First-principles data

When the (100) surface of Zr2InAl (I-4m2) (4.1 Å film) is calculated with r2SCAN, the work function Φ is 3.79 eV.

We ran PBEsol on a PdCrAs(0 0 1) slab (Pnma) (15.1-Å-thick slab) and found that its work function Φ is 4.46 eV.

When a Mo₈W(1 0 0) slab (I4/mmm) (9.4-Å-thick slab) is calculated with r2SCAN, the work function Φ is 3.76 eV.

When an AlNiPdRh(1 1 0) slab (F4̄3m) (4.2-Å-thick slab) is calculated with r2SCAN (remark: doubtful), the work function Φ is 4.70 eV.

When an AlAuCaSr(0 1 0) slab (Amm2) (6.5-Å-thick slab) is calculated with HSE06, the work function Φ is 3.07 eV.

We ran HSE06 on the (10-11) surface of CaPt6B2 (P6/mmm) (10.8 Å film) and found that its work function Φ is 5.04 eV.

When a Rh₃MnZr₄(1 1 0) slab (P4/mmm) (4.6-Å-thick slab) is calculated with PBEsol, the work function Φ is 3.69 eV.

We ran vdW-DF3-opt1 on the (010) surface of SrPdNiGa5 (Imm2) (17.8 Å film) and found that its work function Φ is 4.08 eV.

We ran AM05 on As substituting for Ge in a sheet of GeSbTe₃ (x_As = 14.3%) and found that its work function Φ is 4.84 eV.

When a Ni₂PtRu₃(1 0 0) slab (Pmma) (3.7-Å-thick slab) is calculated with HSEsol, the work function Φ is 5.12 eV.

We ran LDA on I substituting for S (site 4 of 6) in a sheet of Sb₃AsS₆ (1 of 18 replaced) and found that its work function Φ is 4.66 eV.

When a (001) film of IrSbAs (ca. 9 Å thick, in the ordered crystal's own setting) is calculated with mBEEF, the work function Φ is 4.91 eV.

We ran HSE06 on a CuAu₂Ti(1 1 0) slab (P4/mmm) (4.2-Å-thick slab) (remark: doubtful) and found that its work function Φ is 4.35 eV.

When a RuNbZrC(112̄0) slab (P6̄m2) (4.7-Å-thick slab) is calculated with r2SCAN, the work function Φ is 3.56 eV.

When a CuRh₃(112̄0) slab (P6̄m2) (8.0-Å-thick slab) is calculated with HSE12, the work function Φ is 4.45 eV.

We ran PBEsol+SOC on an Al₆Co₅Fe(0 1 0) slab (Cmmm) (6.0-Å-thick slab) and found that its work function Φ is 4.89 eV.